DFT results

the reaction COOH* → CO2* + H* on Ru(10-15) | harmonic transition-state theory on rev-vdW-DF2 (remark: this method missed its lab check on barriers) | log10(k1/s⁻¹), forward step, T = 200 °C 7.2 | log10(k1/s⁻¹), forward step, T = 300 °C 8.3 | log10(k1/s⁻¹), forward step, T = 400 °C 9.0 | log10 of the reverse rate constant in s⁻¹ at 300 °C, per site at unit coverages 2.1
bond scission of adsorbed SiH2Cl2 that gives SiHCl2* and H* on molybdenum (110) | harmonic transition-state theory on r2SCAN+rVV10//rev-vdW-DF2 (remark: the same calculation in rev-vdW-DF2 missed its lab check on barriers; it probably has a faster way to split; further bonds break past the saddle) | log10(k1/s⁻¹), forward step, T = 200 °C 12.9 | log10(k1/s⁻¹), forward step, T = 300 °C 12.9 | log10(k1/s⁻¹), forward step, T = 400 °C 13.0 | log10 of the reverse rate constant in s⁻¹ at 300 °C, per site at unit coverages 10.5 | log10 of the reactive sticking coefficient at 300 °C 0.0